Computed values

- monoclinic Ga2O3, Au replacing Ga (Au_Ga), charge +1, spin 1/2, on the Ga site with 6 O at a mean 2.00 Å, about C1 symmetry, nucleus: Ga with 6 O at 1.91 to 2.15 Å, 3.13 Å from the atom with the most spin: r2SCAN on HSE06 geometries (remark: the isotropic part lacks core polarization; in a test radical the isotropic part was over 25% off the all-electron value) isotropic hf interaction constant a of ⁶⁹Ga -36.9 MHz, ⁶⁹Ga anisotropic hyperfine parameter b (A∥ = a + 2b) 0.83 MHz
- GaN, Be in an interstitial position adjacent to Mn replacing Ga (Be_i–Mn_Ga), charge +1, spin 5/2, about Cs symmetry, nucleus: Ga with 4 N at 1.91 to 1.96 Å, 3.18 Å from the atom with the most spin, mean of 2 alike: r2SCAN on HSE06 geometries (remark: the isotropic part lacks core polarization; in a test radical the isotropic part was over 25% off the all-electron value) isotropic hf interaction constant a of ⁶⁹Ga 11.1 MHz, ⁶⁹Ga anisotropic hyperfine parameter b (A∥ = a + 2b) 0.86 MHz
- GaP, Zn replacing Ga adjacent to Cd replacing Ga (Zn_Ga–Cd_Ga), charge -1, spin 1/2, about Cs symmetry, nucleus: Ga with 4 P at 2.31 to 2.37 Å, 2.31 Å from the atom with the most spin, mean of 2 alike: r2SCAN on HSE06 geometries (remark: the isotropic part lacks core polarization; in a test radical the isotropic part was over 25% off the all-electron value) isotropic hf interaction constant a of ⁶⁹Ga -35.2 MHz, ⁶⁹Ga anisotropic hyperfine parameter b (A∥ = a + 2b) -1.20 MHz